DFT results

formula & symmetry & method & volume [Å³ per atom] \\
\hline
ordered In₀.₄Ga₀.₆P₀.₈Sb₀.₂ & Cm, no. 8 & HSEsol & 23 \\